Computed values

| formula | symmetry | system | functional | remark | result |
|---|---|---|---|---|---|
| ordered Zr0.25Ti0.75Se2 | Cmmm | - | GFN1-xTB (tight binding) | doubtful: it relaxed to a cell whose proportions differ from the given one's by over 8% | electronic density of states near the Fermi level (within about 0.4 eV) 0.894 states/eV per atom |
| HfZrNb2O8 | Amm2 | +2% biaxial strain in the (001) plane | r²SCAN | doubtful: the average over energy may be far from the value at the Fermi level itself, and can even change the other way | electronic density of states near the Fermi level (within about 0.4 eV) 0.541 states/eV per atom |
| Co6HfZr2Si6 | C2/m | +0.8% biaxial strain in the (001) plane | GGA-PBEsol | - | electronic density of states near the Fermi level (within about 0.4 eV) 0.586 states/eV per atom; strain energy 2.074 meV per atom; direction-averaged in-plane stress σ_ip (positive for tension) 3.074 GPa |
| Hf3WSi2 | C2 | on the lattice of Ta3WSi2 | LAK | - | electronic density of states near the Fermi level (within about 0.4 eV) 0.458 states/eV per atom |
| ordered SnS0.75Te1.25 | Pm | on the lattice of W4S3Te5 | vdW-DF-cx | - | electronic density of states near the Fermi level (within about 0.4 eV) 0.444 states/eV per atom |
| SrRuO3 (SRO) | Pnma | - | GGA-PBE | - | electronic density of states near the Fermi level (within about 0.4 eV) 0.845 states/eV per atom |
| ordered LiTa0.5Nb0.5AsCl | P-6m2 | - | r2SCAN+D3(BJ)+SOC | - | electronic density of states near the Fermi level (within about 0.4 eV) 0.559 states/eV per atom |
| MoTiSe3Te | P21/m | +1% uniaxial strain along [100] | LDA | - | electronic density of states near the Fermi level (within about 0.4 eV) 0.370 states/eV per atom; strain energy 0.941 meV per atom; σ_uniaxial (tensile > 0) 1.325 GPa |
| RuCo2NiSi8 | P2/m | +1% biaxial strain in the (001) plane, other dimensions held | GGA-PBE | doubtful: the average over energy may be far from the value at the Fermi level itself, and can even change the other way | electronic density of states near the Fermi level (within about 0.4 eV) 0.354 states/eV per atom |
| LiNiSSe | P3m1 | - | GGA-PBEsol | - | electronic density of states near the Fermi level (within about 0.4 eV) 0.591 states/eV per atom |
| Cs2TlBiBr6 | P4/mmm | P4/mmm order with 33% unlike pairs | GGA-PBE | doubtful | electronic density of states near the Fermi level (within about 0.4 eV) 0.162 states/eV per atom |
| TiTaO4 | Pmn2_1 | -2% biaxial strain in the (100) plane | LAK | - | electronic density of states near the Fermi level (within about 0.4 eV) 0.367 states/eV per atom; degree of spin polarisation around E_F 46.29 %; maximum site-projected spin moment 0.508 μB |